Calculated properties

compound, space group, case, method, remark, result
Al2O3 on GaN(0001), -, Al atom (bonded to 4 O at 1.75 to 1.89 Å; 2.4 Å from the defect's centre; 2.2 Å into the amorphous Al2O3 from the interface at the Ga face (0001) of GaN) at an O vacancy with added H (charge +1; 0.7 Å into the amorphous Al2O3 from the interface at the Ga face (0001) of GaN) in a stack, HSE06 ΔSCF, atoms' shifts narrowly missed their lab check; one small model of the interface; the glass has partly ordered; the frozen core made Al's shifts 12% off in test molecules, core-level Al 2p binding-energy shift (relative to the mean line inside the amorphous Al2O3 without the defect) 0.70 eV
a-Al2O3 on a-In3GaZn2O8, -, Al atom (bonded to 4 O at 1.74 to 1.84 Å; 2.1 Å from the defect's centre; 5.0 Å into the amorphous Al2O3 from the interface) at an O vacancy (charge 0; 5.2 Å into the amorphous Al2O3 from the interface) in a stack, PBEsol ΔSCF on HSE06 geometries, atoms' shifts narrowly missed their lab check; one small model of the interface; the frozen core made Al's shifts 12% off in test molecules, core-level Al 2p binding-energy shift (relative to the same atom without the defect) -0.15 eV; initial-state part of the Al 2p shift (relative to the same atom without the defect) 0.14 eV; final-state (screening) part of the Al 2p shift (relative to the same atom without the defect) -0.29 eV
pseudomorphic Al0.25Ga0.75As/GaAs(001), -, Al atom (bonded to 1 Ga at 2.39 Å and 3 As at 2.46 to 2.47 Å; bonded to the added Ga; 3.5 Å into the Al0.25Ga0.75As from the interface) at Ga on As's site (charge -2; 5.0 Å into the Al0.25Ga0.75As from the interface) in a stack, PBEsol ΔSCF on HSE06 geometries, atoms' shifts narrowly missed their lab check; one small model of the interface; the alloy is an ordered stand-in; the frozen core made Al's shifts 12% off in test molecules, core-level Al 2p binding-energy shift (relative to the mean line inside the Al0.25Ga0.75As without the defect) -1.13 eV; initial-state part of the Al 2p shift (relative to the mean line inside the Al0.25Ga0.75As without the defect) -1.08 eV; final-state (screening) part of the Al 2p shift (relative to the mean line inside the Al0.25Ga0.75As without the defect) -0.05 eV
β-Ga2O3(-201) capped with amorphous Al2O3, -, Al atom (bonded to 4 O at 1.80 to 1.87 Å; 1.9 Å from the defect's centre; 2.6 Å into the amorphous Al2O3 from the interface) at an O vacancy (charge 0; 1.0 Å into the amorphous Al2O3 from the interface) in a stack, r²SCAN ΔSCF on HSE06 geometries, atoms' shifts narrowly missed their lab check; one small model of the interface; the glass has partly ordered; the frozen core made Al's shifts 12% off in test molecules, core-level Al 2p binding-energy shift (relative to the mean line inside the amorphous Al2O3 without the defect) -0.49 eV
wurtzite AlN, -, "Pd-on-Al substitution, charge -3, atom: Al with 4 N at 1.84 to 1.98 Å and 1 Pd at 2.58 Å, 2.6 Å from the defect", HSE06 ΔSCF on r²SCAN geometries, "such values missed their lab check, which had only other elements", core-level Al 2p binding-energy shift (relative to the perfect crystal) -1.62 eV
As-terminated In0.5Ga0.5As(001) capped with Al2O3, -, "Al atom (bonded to 1 F at 1.70 Å and 4 O at 1.82 to 2.03 Å; bonded to the added F; 2.3 Å into the amorphous Al2O3 from the interface) at an As dangling bond (backed by one As, one Ga and one In) with added F (charge -2; at the interface) in a stack", PBEsol ΔSCF on HSE06 geometries, atoms' shifts narrowly missed their lab check; one small model of the interface; the alloy is an ordered stand-in; the passivant doesn't stay bonded at the defect; the defect has rebonded away from its first site; the frozen core made Al's shifts 12% off in test molecules, core-level Al 2p binding-energy shift (relative to the mean line inside the amorphous Al2O3 without the defect) -1.01 eV; initial-state part of the Al 2p shift (relative to the mean line inside the amorphous Al2O3 without the defect) -0.94 eV; final-state (screening) part of the Al 2p shift (relative to the mean line inside the amorphous Al2O3 without the defect) -0.07 eV
cubic diamond (C), -, "complex formed by substitutional Sn and substitutional Al, charge +1, atom: Al with 9 C at 1.80 to 2.11 Å and 1 Sn at 2.30 Å, part of the defect", HSE06 ΔSCF on r²SCAN geometries, "such values missed their lab check, which had only other elements; one k-point can split like atoms by about 0.3 eV", core-level Al 2p binding-energy shift (relative to Al on C's site at charge -1) 5.52 eV
a-Al2O3 on a-SiO2, -, Al atom (bonded to 4 O at 1.70 to 1.89 Å; 2.9 Å from the defect's centre; 3.2 Å into the amorphous Al2O3 from the interface) at an O vacancy with added 2 H (charge +2; 0.4 Å into the amorphous Al2O3 from the interface) in a stack, HSE06 ΔSCF, atoms' shifts narrowly missed their lab check; one small model of the interface; includes a wider rearrangement of the stack; the frozen core made Al's shifts 12% off in test molecules, core-level Al 2p binding-energy shift (relative to the same atom without the defect) 2.19 eV
alpha-quartz SiO2, -, "complex formed by Li at an interstitial site and an Al-on-Si substitution, charge 0, atom: Al with 4 O at 1.70 to 1.77 Å and 1 Li at 2.60 Å, part of the defect", PBEsol ΔSCF on r²SCAN geometries, "such values missed their lab check, which had only other elements", core-level Al 2p binding-energy shift (relative to Al on Si's site at charge -1) 1.32 eV
rhombohedral perovskite LaAlO3, -, "Sr-on-La substitution, charge -1, atom: Al with 6 O at 1.89 to 1.92 Å, 3.3 Å from the defect", r²SCAN ΔSCF, "such values missed their lab check, which had only other elements", core-level Al 2p binding-energy shift (relative to the perfect crystal) -0.10 eV; initial-state part of the Al 2p shift (relative to the perfect crystal) -0.10 eV; final-state (screening) part of the Al 2p shift (relative to the perfect crystal) 0.00 eV
monoclinic ZrO2, -, "complex formed by a Ga-on-Zr substitution and an Al-on-Zr substitution, charge -2, atom: Al with 6 O at 1.87 to 2.24 Å, part of the defect", r²SCAN ΔSCF, "such values missed their lab check, which had only other elements", core-level Al 2p binding-energy shift (relative to Al on Zr's site at charge -1) -0.39 eV; initial-state part of the Al 2p shift (relative to Al on Zr's site at charge -1) -0.42 eV; final-state (screening) part of the Al 2p shift (relative to Al on Zr's site at charge -1) 0.03 eV
ordered Hf0.5Zr0.5O2, "Pc, no. 7", "complex formed by a W-on-Hf substitution and an Al-on-Hf substitution, polar orthorhombic phase, Hf and Zr in alternate (001) planes, charge +1, atom: Al with 6 O at 1.89 to 2.14 Å, part of the defect", r²SCAN ΔSCF, "such values missed their lab check, which had only other elements", core-level Al 2p binding-energy shift (relative to Al on Hf's site at charge -1) 0.08 eV; initial-state part of the Al 2p shift (relative to Al on Hf's site at charge -1) 0.06 eV; final-state (screening) part of the Al 2p shift (relative to Al on Hf's site at charge -1) 0.02 eV
interface model of orthorhombic Hf0.5Zr0.5O2(100) on a-Al2O3, -, Al atom (bonded to 5 O at 1.82 to 2.02 Å; 2.9 Å from the defect's centre; 2.3 Å into the amorphous Al2O3 from the interface) at interstitial O (charge 0; 4.1 Å into the amorphous Al2O3 from the interface) in a stack, PBEsol ΔSCF on HSE06 geometries, atoms' shifts narrowly missed their lab check; one small model of the interface; the alloy is an ordered stand-in; a lower structure may be missing; the frozen core made Al's shifts 12% off in test molecules, core-level Al 2p binding-energy shift (relative to the mean line inside the amorphous Al2O3 without the defect) 0.45 eV; initial-state part of the Al 2p shift (relative to the mean line inside the amorphous Al2O3 without the defect) 0.58 eV; final-state (screening) part of the Al 2p shift (relative to the mean line inside the amorphous Al2O3 without the defect) -0.13 eV
α-Al2O3, R-3c, "interstitial Co, charge -1, atom: Al with 4 O at 1.77 to 2.02 Å and 1 Co at 2.07 Å, 2.1 Å from the defect", r²SCAN ΔSCF, "such values missed their lab check, which had only other elements", core-level Al 2p binding-energy shift (relative to the perfect crystal) -1.97 eV; initial-state part of the Al 2p shift (relative to the perfect crystal) -1.42 eV; final-state (screening) part of the Al 2p shift (relative to the perfect crystal) -0.55 eV
monoclinic HfO2(001) between Ti3AlC(001) electrodes, -, "Al atom (bonded to 1 O at 1.92 Å, 1 C at 2.05 Å and 4 Ti at 2.76 to 3.00 Å; bonded to the added C; in the electrode's outer plane) at interstitial C (0.5 Å outside the electrode's outer plane) in a stack", PBEsol ΔSCF on r²SCAN geometries, atoms' shifts narrowly missed their lab check; one small model of the interface; the stack's own moments are left out; the frozen core made Al's shifts 12% off in test molecules, core-level Al 2p binding-energy shift (relative to the mean line inside the electrode without the defect) 0.89 eV; initial-state part of the Al 2p shift (relative to the mean line inside the electrode without the defect) 0.74 eV; final-state (screening) part of the Al 2p shift (relative to the mean line inside the electrode without the defect) 0.15 eV
a-ZrO2 on a-Al2O3, -, Al atom (bonded to 3 O at 1.81 to 1.82 Å and 1 Zr at 2.89 Å; 1.6 Å from the defect's centre; 1.2 Å into the amorphous Al2O3 from the interface) at an O vacancy (charge 0; 0.5 Å into the amorphous Al2O3 from the interface) in a stack, HSE06 ΔSCF, atoms' shifts narrowly missed their lab check; one small model of the interface; the frozen core made Al's shifts 12% off in test molecules, core-level Al 2p binding-energy shift (relative to the mean line inside the amorphous Al2O3 without the defect) -1.50 eV